Compound  Space group  Case  Functional  Remark  Result
silicon  -  Se–vacancy pair, ground-state configuration in each charge state  DFT-HSE06  the spin is unsure  (+/0) donor level above the valence band 0.57 eV; pressure coefficient of the energy separation from the VBM up to the (+1/0) level 9 meV/GPa; shift per unit pressure of the (+1/0) trap depth measured from the conduction band edge, EC − ET -27 meV/GPa
Ge(100)-(2×1), with one SH and one H on each dimer, and every SH on the same side of the row  -  band of the torsion of SH bonded to Ge (one mode per cell) at the reacting site after the step S-H* + Hf(NMe2)4 → S-Hf(NMe2)3* + HNMe2, 1.3 nm² cell  DFT-PBEsol  not checked against measurements; the product may have lower forms  IR intensity per cell with the field normal to the surface 5.5 km/mol
clean Ir(111)  -  ordered monolayer of the phosphonic acid C10H6F17O3P (R-PO(OH)2 → RPO3H* + ½ H2, R = 1H,1H,2H,2H-perfluorodecyl), 2-molecule cell, 3.14 molecules/nm²  BEEF-vdW on rev-vdW-DF2 geometries  not checked against measurements  work function Φ of the uncoated substrate 5.72 eV
4H-silicon carbide  P6_3mc  Rh at the Si position, 4H polytype, charge 0, spin 1/2, on the hexagonal site of Si, about Cs symmetry, nucleus: C with 3 Si at 1.84 to 1.85 Å and 1 Rh at 2.06 Å, 2.06 Å from the atom with the most spin  PBEsol on HSE06 geometries  -  A_iso(¹³C) 34.5 MHz; axial component b of the carbon-13 hyperfine tensor (A∥ = a + 2b) 14.9 MHz; Voronoi spin population of the atom 0.169 electrons
bare (001) surface of monoclinic HfO2  -  C atom (bonded to 3 F and C; C-F 1.31 to 1.43 Å, C-C 1.54 Å) of intact adsorbed hexafluoroacetylacetone (enol), areal coverage of 0.95 per square nanometer  r2SCAN+rVV10  the surface is metastable, as it has a lower form; at best metastable, as a reacted form is lower; a bond of the surface opens  vertical position with respect to the top non-H surface atom prior to adsorption 1.9 Å
θ-alumina  C2/m  defect pair of an O monovacancy and Ga at the Al position, charge -1, spin 1/2, on the Al site with 4 O at a mean 1.77 Å and the O site with 3 Al at a mean 1.79 Å, about C1 symmetry, nucleus: Al with 3 O at 1.81 to 1.88 Å and 1 Ga at 2.42 Å, 2.99 Å from the atom with the most spin  PBEsol on HSE06 geometries  -  quadrupole coupling constant CQ(²⁷Al) -7.80 MHz; Voronoi spin population of the atom 0.181 electrons
amorphous Hf2Si2O5N2  -  reaction Si-O + NH3 → Si-NH2 + H-O of one molecule with one Si-O bond, at one 1.61 Å bond picked for a low product, with the attacked Si bonded to 3 O and 1 N, and the leaving O to 1 Si and 1 Hf at an angle of 97° to the bond  r2SCAN+rVV10  barely checked against measurements; a learned potential made the glass; other bonds change too; probably about 0.2 eV too low, to judge by coupled cluster on molecules; the search is unsure in glasses with a metal; the highest of 2 saddles; includes the molecule's move from another atom, where it may react more easily  activation energy relative to the molecule's lowest-energy state next to the bond 1.39 eV
gas-phase conversion of Mo(CH3O)F5 to Mo(CH3O)2F4 via protonolysis by CH3OH with release of HF  -  -  ωB97X-D3(BJ)  -  entropy change from separated reactants to the transition state on the singlet potential energy surface at 298 K and 1 bar -189.7 J/(mol K); change in zero-point energy on going from the free reactants to the singlet transition state 1.6 kJ mol⁻¹
amorphous In-Ga-Zn oxide (In:Ga:Zn = 1:3:2)  -  Zn atom (bonded to 4 O at 1.97 to 2.04 Å), defect-free, quenched sample 6  DFT-r2SCAN  such values missed their lab check; a learned potential made the glass  ⁶⁷Zn quadrupole coupling C_Q (eQV_zz/h) 27.8 MHz; ηQ 0.24
gaseous SnCl2(OMe2)  -  name: dichloro(dimethyl ether)tin  CCSD(T)//ωB97X-D3(BJ)  not checked against measurements  vertical ionisation energy (VIE) 9.34 eV; adiabatic ionisation energy 8.78 eV; EA (adiabatic, anion made up of loosely associated fragments) 1.07 eV; vertical detachment energy of the anion (weakly bound fragments) 1.93 eV
N vacancy near the interface of Si3N4 on the polar faces of Al0.25Ga0.75N  -  interface 1 (Si3N4 against metal-polar (0001) Al0.25Ga0.75N), 1.4 Å into Al0.25Ga0.75N, bonded to 4 Ga  DFT-HSE06  one site in one model; this method missed its lab check  Fermi-contact term A_iso for Ga-69, atom of highest spin density, q = +2 10.4 MHz
hydroxylated α-cristobalite SiO2(101) (single silanols, 4.9 OH/nm²)  -  C atom (in C4H10BO2; bonded to 2 H, O and C; one of 2 alike) of the adsorbed product of the step O-H* + B(OEt)3 → O-B(OEt)2* + EtOH, areal coverage of 0.61 per square nanometer  HSE06 ΔSCF on r2SCAN+rVV10 geometries  its lab check passed, but had no case like this; the product may have lower forms  C 1s binding energy (referenced to the vacuum level of the adsorbate-free surface, calibrated to one measured line) 291.97 eV
aqueous cleavage of the Ge-O bond of Ge(OH)3-OSiH3 (a cluster model of SiGe's oxide) by oxalic acid  -  3 additional explicit water molecules, 1 M etchant, associative mechanism  r2SCAN-D4/SMD//B3LYP-D4  this method missed its lab check  relative Gibbs energy of the pre-reactive complex (25 °C, separated reactants as zero) 21.4 kJ mol⁻¹; Gibbs energy of activation Δ‡G for TS1 measured from the isolated reactants (formation of the Ge-O bond, 25 °C) 36.9 kJ mol⁻¹; ΔG for forming the first intermediate, an adduct, from the separate reactants at 25 °C 29.6 kJ mol⁻¹; ΔG‡(TS2, H transfer) measured from the separated reactants at 25 °C 28.2 kJ mol⁻¹; ΔG of the second intermediate vs. separated reactants (adduct, 25 °C) 10.7 kJ mol⁻¹; TS3 free energy relative to infinitely separated reactants (Ge–O bond-forming step with 3 H transfers, T = 25 °C) 37.8 kJ mol⁻¹
InAlP2 (P-4m2) with Mg on 6.25% of the Al sites (6.8×10²⁰ cm⁻³)  -  ordered alloy, periodic array of neutral dopants, at the undoped r2SCAN lattice, no spin-orbit coupling  TASK on r2SCAN geometries  not checked against measurements  E_VBM − EF 0.202 eV; EC − EF 2.780 eV
SiMe3F adsorbed on bare monoclinic ZrO2(-111)  -  coverage 0.75 per nm², intact  RPBE-D3//r2SCAN+rVV10  not checked against measurements; at best metastable, as a reacted form is lower in r2SCAN+rVV10  electronic adsorption energy ΔE_ads, exothermic negative -0.80 eV
anatase (titanium dioxide)  -  Cr at the Ti position, charge +1, spin 1/2, about Cs symmetry, nucleus: O with 2 Ti at 1.88 to 1.92 Å and 1 Cr at 2.07 Å, 2.07 Å from the atom with the most spin  DD-PBE0 on HSE06 geometries  -  ¹⁷O isotropic hyperfine coupling constant -0.84 MHz; ¹⁷O dipolar hyperfine coupling T (A∥ = a_iso + 2T) -4.68 MHz; electric quadrupole interaction constant eQV_zz/h of O-17 2.08 MHz; Voronoi spin population of the atom 0.017 electrons
amorphous ternary oxide containing gallium and zinc in a mole ratio of 1 to 2  -  Zn atom (bonded to 4 O; 3.90 Å from the defect) at an O vacancy holding one H (charge +1; as H on metal; the missing O was bonded to 1 Ga and 3 Zn; nearest metals Ga at 1.9 Å, Zn at 2.0 Å, Zn at 2.5 Å, Zn at 2.6 Å and Zn at 3.5 Å)  DFT-r2SCAN  such values missed their lab check; a learned potential made the glass  ⁶⁷Zn quadrupole coupling C_Q (eQV_zz/h) 22.9 MHz; ηQ 0.27
individual Mn adatom at the Hf(0001) B-step with triangular microfacets  -  -  DFT-PBEsol  the same calculation in r2SCAN+rVV10 missed its lab check on metal adatoms; functionals disagree on its spin  adsorption energy at the step foot, relative to the free atom (negative = bound) -4.025 eV
gas-phase abstraction Mo((CH3)3CN)2(N(CH3)2)2 + H → Mo((CH3)3CN)2(CH3NCH2)(N(CH3)2) + H2  -  -  ωB97X-D3(BJ)  -  entropy change of the reaction at 298 K and 1 bar 25.5 J/(mol K); zero-point energy correction to the reaction enthalpy -10.7 kJ mol⁻¹
SiH4* → SiH3* + H* over Si-terminated NbSi2(10-12) in the presence of 3.9 N(CH3)2 per nm²  -  slab area 1.53 × 10⁻¹⁴ cm² per cell  r2SCAN+rVV10//rev-vdW-DF2  the same calculation in rev-vdW-DF2 missed its lab check on clean surfaces' barriers; the layer rearranges into a higher form than its reference, and a lower one may exist  activation energy of the reverse reaction from the separately adsorbed products 0.65 eV; ETS(covered) − ETS(clean), both relative to the gas phase 0.53 eV
silver  Fm-3m  interstitial Ag at the 1/2⟨110⟩ edge dislocation, b = 1/2⟨110⟩, ξ ∥ ⟨112⟩, (111) glide plane, defect repeated periodically every 9.9 Å along the line  RPBE on PBEsol geometries  the same calculation in r2SCAN missed its lab check; may not be converged with the cell's size  segregation energy to the dislocation, sign chosen so that positive means attraction 1.42 eV
silicon at a Σ19 [1-10](116) symmetrical tilt grain boundary in body-centered cubic tungsten  -  substitutional at W site, 1.62 solute atoms/nm²  LAK + Landauer transport  the same calculation in r2SCAN missed its lab check on pure metals' clean boundaries; the functionals differ widely on the added resistance; may not be converged  ΔRA relative to the clean boundary -0.090 fΩ m²; resistance-area product 1.48 fΩ m²; mean reflection coefficient for electrons 53.4 %; ballistic Landauer conductance per unit area 0.3604 ×10¹⁵ S/m²
β-Si3N4  P63/m  P on N's site, 6h N site, charge -2, P relaxed off the site, no free-carrier scattering, 1e20 defects/cm³, averaged over directions  r2SCAN + T-matrix and Boltzmann transport  this method missed its lab check on dopants that give free carriers; the defect's scattering is probably a little low; this method makes the pure crystal's conductivity far too high  extra thermal resistivity at T = 300 K 7.5 m K/kW
amorphous ternary oxide containing gallium and zinc in a mole ratio of 2 to 1  -  O atom (bonded to 3 Ga; 2.85 Å from the defect) at interstitial H (charge +1; as a hydroxyl; nearest metals Zn at 2.4 Å, Ga at 2.5 Å, Ga at 2.8 Å, Ga at 2.8 Å and Ga at 2.9 Å)  DFT-r2SCAN  not checked against measurements; a learned potential made the glass; includes a lasting rearrangement of the glass; without the cell's charged background, about 0.2 eV higher per unit of positive charge; with the core hole its sign may differ  O 1s BE shift (initial state only) vs. mean O BE of the defect-free film 0.46 eV; initial-state O 1s core-level shift (CLS) from the same atom's binding energy in the pristine structure 0.43 eV